First-principles data

Crystal  Case  Method  Remark  Result
the reaction CH3CCHCCH2* → CH2CCHCCH2* + H* on Al-terminated RuAl(100)  -  optB88-vdW//rev-vdW-DF2  not checked against measurements  energy of reaction with all species adsorbed separately 0.56 eV
gaseous B(OMe)3  name: trimethoxyborane  binary-encounter-Bethe (BEB) theory on Hartree-Fock orbitals with an ωB97M-V threshold  not checked against measurements  Maxwellian EII rate coefficient at kT_e = 2 eV 1.7e-16 m³/s; Maxwellian EII rate coefficient at kT_e = 3 eV 1.7e-15 m³/s; Maxwellian EII rate coefficient at kT_e = 5 eV 1.3e-14 m³/s; Maxwellian EII rate coefficient at kT_e = 10 eV 8e-14 m³/s
bare Ir(111) surface  In atom (in CH3In; bonded to C, and to 3 Ir of the surface) of reacted InMe3 (split into CH3In (on Ir) and 2 × CH3 (on Ir)), θ = 0.98 nm⁻²  r²SCAN on r²SCAN+rVV10 geometries  other products may be lower  ground-state QTAIM charge of In 0.94 e; net Bader charge of the core-ionized indium atom, core-hole charge included 0.99 e; Bader electrons gained by the adsorbate upon core-hole creation (overestimates the charge transfer) 0.95
β-Si3N4  Ta interstitial (Ta_i), charge +3, spin 1, about S6 symmetry, nucleus: N with 3 Si at 1.78 to 1.80 Å and 1 Ta at 2.34 Å, 2.34 Å from the atom with the most spin, mean of 6 alike  HSE06  -  spin-up minus spin-down p occupation in the atom's PAW sphere -0.007 electrons
interstitial Cl in amorphous Ga-Zn oxide (Ga:Zn = 1:5)  charge -1, as a chloride ion, with Cl bonded to Zn at 2.37 Å, Zn at 2.41 Å, Zn at 2.81 Å  r²SCAN  a learned potential made the glass  maximum harmonic wavenumber ν̃_max of the defect atoms, host held fixed 246 cm^-1; atoms-in-molecules (AIM) charge on that chlorine atom -0.67 e
gaseous SnH2(OH)2⁻  doublet, anion of: dihydridodihydroxotin  ωB97X-D3(BJ)  -  ∠(H–Sn–O)_max 161 °; ∠O–Sn–O 86 °
Si solute at the (11-21)[1-100] STGB in hcp Ru  solute coverage 1.19 atoms/nm²  r²SCAN  this method missed its lab check  segregation energy at the most favorable segregation site, referenced to the lowest-energy bulk Ru site (negative means segregation is favorable) -0.76 eV
a-InGaZnO (In:Ga:Zn = 4:1:1)  In atom (with a share of the trapped electrons; neighbours O at 2.21, 2.28, 2.32, 2.33 and 2.36 Å; nearest metal Ga at 3.23 Å; 1.97 Å from the defect) at an O vacancy (charge 0; the missing O was bonded to 3 In and 1 Zn; nearest metals In at 1.9 Å, In at 2.0 Å, In at 2.4 Å, Zn at 2.7 Å and Ga at 3.6 Å)  r²SCAN  not checked against measurements; a learned potential made the glass; it may ionize in a larger cell; with the core hole its sign may differ  initial-state indium 1s core-electron binding energy minus its mean value in the film without defects 0.50 eV; In 1s BE shift (initial state only, same atom, defective minus pristine) 0.48 eV
Si-terminated IrSi(011) surface with one Si atom at 4.5 Å depth replaced by Ti  b < a < c setting  r²SCAN+rVV10 on rescaled rev-vdW-DF2 geometries  the same calculation in rev-vdW-DF2 missed its lab check on pure metals; a whole plane shifted sideways, so it may depend on the slab's size  substitutional formation energy E_form (Ti supplied by solid titanium, Si removed to solid silicon) 0.26 eV
surface reaction WOBr2_ads → WOBr_ads + Br_ads on single-crystal W(110)  -  r²SCAN+rVV10//rev-vdW-DF2  the same calculation in rev-vdW-DF2 missed its lab check; an earlier saddle may be higher; the top lies below the separated reactants or products  barrier height from the adsorbed reactant to the transition state -0.06 eV
hcp Re (11-21)[1-100] symmetric tilt grain boundary  -  r²SCAN  not checked against measurements  reversible work of separation into plain, relaxed crystal faces 7.06 J/m2; bulk W_sep on the GB planes 7.24 J/m2
polar orthorhombic (Pca21) Hf0.5Zr0.5O2 with Al on 12.5% of the cation sites, Ce on 6.25% of the cation sites and compensating vacancies on 3.12% of the O sites  stress-free, one quasi-random Hf13Zr13Al4Ce2O62 cell, lowest unconstrained path found for polarization reversal in 32 formula units  r²SCAN+rVV10  not checked against measurements  polarization reversal barrier 55.4 meV per formula unit